Simulation summary

bare ruthenium(0001), reaction HfCp(OMe)3 → Hf(C5H5)(OMe)2* + OMe* (HfCp(OMe)3 = (cyclopentadienyl)trimethoxohafnium) at a full inhibitor layer of acetic acid (bound by AcOH → C2H3O2* + ½ H2; 7.6 per nm²), less one molecule per cell,, surface cell area 1.57 nm² | optB88-vdW//r2SCAN+rVV10 (remark: not checked against measurements; an unconfirmed saddle; the inhibitors move aside, over an unknown barrier) | ΔETS (vs. separated reactants) 1.10 eV | surface reaction barrier starting from the adsorbed state 2.07 eV | TS energy on the inhibited surface relative to that on the uninhibited surface, each at its best site 3.03 eV
non-crystalline SiO2 with 4.1 surface OH groups per square nanometer, reaction Mo(CO)6 → Mo(CO)5* + CO at a full inhibitor layer of 2,2,6,6-tetramethyl-3,5-heptanedione (enol) (bound by Hthd + OH* → C11H19O2* + H2O; 1.4 per nm²), less one molecule per cell,, surface cell area 1.45 nm² | r2SCAN+rVV10 (remark: not checked against measurements; from a constrained structure, not a true saddle; one patch of a glass that a learned potential made; the slab has a lower form) | ΔETS (vs. separated reactants) 0.59 eV | surface reaction barrier starting from the adsorbed state 1.44 eV | TS energy on the inhibited surface relative to that on the uninhibited surface, each at its best site 0.22 eV
bare tungsten(110), reaction Hf(NMe2)4 → C8H23HfN4* + H* (by C-H scission; Hf(NMe2)4 = tetrakis(dimethylamido)hafnium) at a full inhibitor layer of hexamethyldisilazane (bound by SiMe3(NHSiMe3) → Si2C6H18N* + ½ H2; 2.0 per nm²), less one molecule per cell,, surface cell area 1.48 nm² | optB88-vdW//r2SCAN+rVV10 (remark: not checked against measurements; other bonds change too) | ΔETS (vs. separated reactants) -0.90 eV | TS energy on the inhibited surface relative to that on the uninhibited surface, each at its best site 2.03 eV | energy of the adsorbed products relative to the separated reactants -2.02 eV
a-Si3N4 surface bearing 4.3 NH2 groups and 4.3 NH groups per nm², reaction N-H* + Hf(NMe2)4 → N-Hf(NMe2)3* + HNMe2 (Hf(NMe2)4 = tetrakis(dimethylamido)hafnium) at a full inhibitor layer of acetic acid (bound by AcOH + NH2* → C2H3O2* + NH3; 4.3 per nm²), less one molecule per cell,, surface cell area 1.16 nm² | r2SCAN+rVV10 (remark: not checked against measurements; its edge-sharing tetrahedra may be unusually reactive; one patch of a glass that a learned potential made; the slab has a lower form) | ΔETS (vs. separated reactants) 0.06 eV | surface reaction barrier starting from the adsorbed state 1.21 eV | TS energy on the inhibited surface relative to that on the uninhibited surface, each at its best site 0.97 eV | energy of the adsorbed products relative to the separated reactants -1.08 eV | energy of the separated products relative to the separated reactants -0.85 eV
clean TiN (100) facet, reaction [C2H3O2]* + Ru(EtCp)(dmpd) → dmpd* + [C2H3O2]Ru(EtCp)* (Ru(EtCp)(dmpd) = (2,4-dimethylpentadienyl)(ethylcyclopentadienyl)ruthenium) at a full inhibitor layer of acetic acid (bound by AcOH → C2H3O2* + ½ H2; 5.6 per nm²), surface cell area 1.78 nm² | optB88-vdW//r2SCAN+rVV10 (remark: not checked against measurements; from a constrained structure, not a true saddle) | ΔETS (vs. separated reactants) 4.91 eV
borophosphosilicate glass (BPSG) with 3 B and 2 P atoms per 14 Si atoms (Si28B6P4O75 cell), reaction P-O + H2O → P-OH + H-O of one molecule with one P-O bond, for one 1.57 Å P–O bond chosen for a low-energy transition state, attacked P bonded to 4 O, leaving O bonded to 1 P and 1 Si with a bond angle of 128° | r2SCAN+rVV10 (remark: barely checked against measurements; the glass is a bond-switching model; probably about 0.2 eV too low, to judge by coupled cluster on molecules; the highest of 2 saddles; the H passes by way of another atom; a higher saddle may lie on the way) | E(TS) − E(free molecule) − E(empty glass) 0.77 eV | activation energy relative to the molecule's lowest-energy state next to the bond 1.32 eV
amorphous Ta2O5 with 4.7 OH per nm², reaction O-H* + Ru(tmm)(CO)3 → O-Ru(CO)3(tmm·H)* (Ru(tmm)(CO)3 = tricarbonyl(trimethylenemethane)ruthenium) at a full inhibitor layer of acetylacetone (enol) (bound by Hacac + OH* → C5H7O2* + H2O; 3.1 per nm²), 1.27 nm² cell | HSE06-D3(BJ)//r2SCAN+rVV10 (remark: not checked against measurements; one patch of a glass that a learned potential made; the slab has a lower form) | ΔETS (vs. separated reactants) 1.23 eV | surface reaction barrier starting from the adsorbed state 1.97 eV | TS energy on the inhibited surface relative to that on the uninhibited surface, each at its best site 1.10 eV | energy of the adsorbed products relative to the separated reactants 0.08 eV
amorphous SiCN:H dielectric whose H atomic fraction is 39% (represented by Si36N22C28H54), reaction Si-N + NH3 → Si-NH2 + H-N of one molecule with one Si-N bond, one reaction site chosen for its low-lying saddle point, scissile bond 1.77 Å, target Si with a first shell of 3 N and 1 C, leaving N shared by 3 Si at 118° and 122° to the scissile bond | PBE0-D3(BJ) on r2SCAN+rVV10 geometries (remark: barely checked against measurements; the glass is a bond-switching model; probably about 0.2 eV too low, to judge by coupled cluster on molecules) | E(TS) − E(free molecule) − E(empty glass) 0.76 eV | activation energy relative to the molecule's lowest-energy state next to the bond 1.15 eV
non-crystalline Al2O3 with 7.2 surface OH groups per square nanometer, reaction O-H* + WCl5 → O-WCl4* + HCl at a full inhibitor layer of acetic acid (bound by AcOH + OH* → C2H3O2* + H2O; 5.4 per nm²), surface cell area 1.11 nm² | r2SCAN+rVV10 (remark: not checked against measurements; a surface atom is drawn up, over an unknown barrier; an unconfirmed saddle; one patch of a glass that a learned potential made; other bonds change too; the reference layer relaxed to a lower form; the slab has a lower form) | ΔETS (vs. separated reactants) 1.52 eV | surface reaction barrier starting from the adsorbed state 2.98 eV | TS energy on the inhibited surface relative to that on the uninhibited surface, each at its best site 2.93 eV
OH-terminated wz-CoO(0001), 5.7 bridge-bonded OH per nm², a model for cobalt's native oxide, reaction O-H* + HfCl4 → O-HfCl3* + HCl at a full inhibitor layer of butanethiol (bound by BuSH + OH* → C4H9S* + H2O; 5.7 per nm²), less one molecule per cell,, surface cell area 1.40 nm² | r2SCAN+rVV10 (remark: not checked against measurements; from a constrained structure, not a true saddle; the top may be a constrained point on the way into the layer) | ΔETS (vs. separated reactants) 0.12 eV | TS energy on the inhibited surface relative to that on the uninhibited surface, each at its best site 2.63 eV
vitreous ZrO2, reaction Zr-O + H2O → Zr-OH + H-O of one molecule with one Zr-O bond, one representative bond, d(Zr–O) = 2.02 Å, forming ∠Zr–O–Zr = 107° and 145°, attacked Zr bound to 7 O, leaving O to 3 Zr | r2SCAN+rVV10 (remark: barely checked against measurements; a learned potential made the glass; other bonds change too; probably about 0.2 eV too low, to judge by coupled cluster on molecules; the search is unsure in glasses with a metal; the attacked bond doesn't fully break) | E(TS) − E(free molecule) − E(empty glass) 1.31 eV
vitreous Hf2Si2O5N2, reaction Si-N + NH3 → Si-NH2 + H-N of one molecule with one Si-N bond, at one 1.78 Å bond picked for a low transition state and for a low product, with the attacked Si bonded to 3 O and 1 N, and the leaving N to 3 Si at angles of 116° and 120° to the bond | PBE0-D3(BJ) on r2SCAN+rVV10 geometries (remark: barely checked against measurements; a learned potential made the glass; probably about 0.2 eV too low, to judge by coupled cluster on molecules; the search is unsure in glasses with a metal) | E(TS) − E(free molecule) − E(empty glass) 0.00 eV | activation energy relative to the molecule's lowest-energy state next to the bond 0.25 eV
bare Co(0001), reaction CoCp2 → Co(C5H5)* + C5H5* (CoCp2 = bis(cyclopentadienyl)cobalt) at a full inhibitor layer of (dimethylamino)trimethylsilane (bound by SiMe3(NMe2) → SiC5H14N* + ½ H2; 2.0 per nm²), less one molecule per cell,, 1.47 nm² cell | r2SCAN+rVV10 (remark: not checked against measurements; from a constrained structure, not a true saddle; the inhibitors move aside, over an unknown barrier) | ΔETS (vs. separated reactants) 0.06 eV | surface reaction barrier starting from the adsorbed state 1.20 eV | TS energy on the inhibited surface relative to that on the uninhibited surface, each at its best site 1.24 eV
bare molybdenum(110), reaction MoCl5 → MoCl5* (between the inhibitors) at a full inhibitor layer of 1-hexyne (bound by BuCCH → C6H9* + ½ H2; 5.9 per nm²), less one molecule per cell,, surface cell area 1.54 nm² | r2SCAN+rVV10 (remark: not checked against measurements; the top may be a constrained point on the way into the layer) | ΔETS (vs. separated reactants) -0.83 eV
H-free amorphous silicon oxycarbide with 9 at.% C (Si42C10O64 model), reaction Si-C + H2O → Si-OH + H-C of one molecule with one Si-C bond, one site selected for low TS energy, d(Si–C) = 1.94 Å, attacked Si with 3 O and 1 C neighbors, leaving C with 4 Si, ∠Si–C–Si = 106°, 110°, 114° from the attacked bond | rev-vdW-DF2 on r2SCAN+rVV10 geometries (remark: barely checked against measurements; the glass is a bond-switching model; probably about 0.2 eV too low, to judge by coupled cluster on molecules) | E(TS) − E(free molecule) − E(empty glass) 0.66 eV | activation energy relative to the molecule's lowest-energy state next to the bond 1.17 eV
non-crystalline HfO2 with 6.7 surface OH groups per square nanometer, reaction Ru(tmm)(CO)3 → Ru(tmm)(CO)2* + CO (Ru(tmm)(CO)3 = tricarbonyl(trimethylenemethane)ruthenium) at a full inhibitor layer of bis(dimethylamino)dimethylsilane (bound by SiMe2(NMe2)2 + H* → SiC4H12N* + C2H7N; 1.7 per nm²), less one molecule per cell,, surface cell area 1.19 nm² | optB88-vdW//r2SCAN+rVV10 (remark: not checked against measurements; a spectator ligand has slipped on or left its metal; one patch of a glass that a learned potential made) | ΔETS (vs. separated reactants) 0.62 eV | surface reaction barrier starting from the adsorbed state 1.67 eV | TS energy on the inhibited surface relative to that on the uninhibited surface, each at its best site 0.05 eV